Calculated properties

formula & symmetry & method & remark & V/N [Å³/atom] \\
\hline
Cd3ZnZr8O2 & P1, triclinic & SevenNet-0 (machine-learned potential) & doubtful: it relaxed to a cell whose proportions differ from the given one's by over 8% & 20 \\
SnAlCuAg2 & Fmm2, orthorhombic & r2SCAN+D3(BJ) & - & 18 \\
MgHg2Hf3Ti3Ag3 & Cmm2 & HSE06 & - & 19 \\
NiPt2Ti3Si3 & Imm2, orthorhombic & r2SCAN+rVV10 & - & 16 \\
Pd2CuIn3 & P4/mmm & MACE-MPA-0 (machine-learned potential) & - & 18 \\
Sn3Cu2Au & R-3, rhombohedral & PBEsol & - & 20 \\
W10Nb4MoTa & Amm2, orthorhombic & PET-OMat-S (machine-learned potential) & - & 17 \\
Ta2WSn & Ama2 & PBEsol & - & 18 \\